{"formula": "Ti4Sn2CP", "sg": "P-3m1", "case": "N substituting for C, 1 in 4", "xc": "r2SCAN", "lattice constant a [Å]": 3.278, "lattice constant c [Å]": 14.02, "mean distance from the doped site to its 6 nearest neighbours [Å]": 2.165, "change in volume per atom [%]": -0.429}
{"formula": "Si3C", "sg": "P-6m2", "xc": "Tersoff (force field)", "volume [Å³ per atom]": 14.9}
{"formula": "(112̄0)-oriented zinc selenide surface", "sg": "R3m", "case": "6.0 Å thick", "experiment": "bulk ZnSe (F-43m): band gap = 2.8 eV (0 K)", "xc": "HISS", "calculated band gap [eV]": 3.51}
{"formula": "Sc5Bi3SbTe", "sg": "Cm", "xc": "r2SCAN", "volume [Å³ per atom]": 26.5}
{"formula": "In₆As₅Sb", "sg": "C2", "case": "neutral antisite In on the As sublattice (site 4 of 5), 36-atom cell, μ_i = μ_i(pure element)", "xc": "PBEsol", "formation energy [eV]": 1.78}
{"formula": "Rb₄SSe", "sg": "P4/mmm", "case": "Cl-on-S substitution, with 12.5% chlorine", "xc": "ωB97X", "remark": "doubtful: the k-mesh, or the interpolation on it, may be too coarse", "calculated widest gap near the Fermi level [eV]": 3.921}
{"formula": "(0001)-oriented Ni₂InGa₂ surface", "sg": "P3̄m1", "case": "9.7 Å thick", "xc": "r2SCAN", "mean distance to the nearest neighbour [Å]": 2.438, "distance between the film's outermost nuclei [Å]": 8.116, "shortest distance between two atoms [Å]": 2.361}
{"formula": "Hg₂PCl₂", "sg": "C2/m", "case": "Al-on-Hg substitution (next to 1 Cl and 1 P), 1/12 substitution", "xc": "r2SCAN+D4", "remark": "doubtful: it includes the strain energy of another functional's geometry", "substitution energy [eV]": -1.67}
{"formula": "SrCu2Al3", "sg": "Cmcm", "case": "neutral Sr vacancy, 24-atom cell, from the pure elements", "xc": "optB88-vdW", "remark": "doubtful: it includes the strain energy of another functional's geometry", "formation energy [eV]": 2.04}
{"formula": "(001)-oriented FePtNi surface", "sg": "C2", "case": "10.6 Å thick", "xc": "r2SCAN", "density of states within about 0.2 eV of the Fermi level [states/eV per atom]": 0.712, "spin polarisation near the Fermi level [%]": -62.44, "largest spin moment on one atom [μB]": 3.389}
{"formula": "Cu2P", "sg": "P4/nmm", "case": "(100) surface, 10.9 Å film", "xc": "vdW-DF-C09", "work function [eV]": 5.11}
{"formula": "(100)-oriented GeSi₂ surface", "sg": "P2₁/m", "case": "H-capped slab of thickness 11.0 Å", "xc": "r2SCAN+rVV10", "electron affinity [eV]": 3.65}
{"formula": "ytterbium oxysulfide", "sg": "P3̄m1", "case": "neutral O monovacancy, calculated in a cell of 30 atoms", "xc": "r2SCAN", "mean outward shift of the defect site's first shell of neighbours [Å]": 0.205, "largest shift of a host atom [Å]": 0.272}
{"formula": "Co₂Au₁₀In₃Sn", "sg": "Cm", "xc": "HISS", "magnetic moment [μB per atom]": 0.24}
{"formula": "RbKLiAs", "sg": "P2₁/m", "xc": "HSE06", "electron effective mass [electron masses]": 0.19}
{"formula": "Ir₅In₂Sn₅", "sg": "I4mm", "case": "Zn-on-In substitution, 1/6 substitution", "xc": "r2SCAN", "lattice constant a [Å]": 8.578, "lattice constant c [Å]": 6.445, "mean distance from the doped site to its 10 nearest neighbours [Å]": 2.954, "change in volume per atom [%]": -0.749}
{"formula": "sodium ferrite", "sg": "Pc", "case": "F-on-O substitution (site 2 of 2), 1/16 substitution", "xc": "HSE06", "calculated widest gap near the Fermi level [eV]": 2.738, "calculated gap between filled and empty levels [eV]": 2.738, "net spin moment of the cell [μB]": 1, "largest spin moment on one atom [μB]": 3.889}
{"formula": "SnGeBi₄Te₈", "sg": "P2/m", "case": "atomically thin sheet, layer number N = 1", "xc": "rVV10", "ionization energy [eV]": 5.17}
{"formula": "(010)-oriented Mn₂ZrWO₈ surface", "sg": "Cmmm", "case": "7.0 Å thick", "xc": "HSEsol", "remark": "not the ground state", "ionization energy [eV]": 7.96}
{"formula": "(100)-oriented NbSiSb surface", "sg": "P4/nmm", "case": "5.4 Å thick", "xc": "r2SCAN", "mean distance to the nearest neighbour [Å]": 2.658, "distance between the film's outermost nuclei [Å]": 3.756, "shortest distance between two atoms [Å]": 2.481}
{"formula": "LaTe₂S", "sg": "Cmcm", "case": "atomically thin sheet, 2-layer-thick film", "xc": "optB88-vdW", "remark": "doubtful", "work function [eV]": 5.23}
{"formula": "MgHgPb₂S₂Se₂", "sg": "P2/m", "xc": "PBEsol", "volume [Å³ per atom]": 23.7}
{"formula": "Sr₂AuBiO₆", "sg": "C2/m", "case": "Lu-on-Sr substitution, 1/10 substitution", "xc": "optB88-vdW", "remark": "doubtful: it includes the strain energy of another functional's geometry", "substitution energy [eV]": -1.58}
{"formula": "ZrSnSiGeO₈", "sg": "I4̄m2", "xc": "SevenNet-0 (machine-learned potential)", "elastic Debye temperature [K]": 574.0}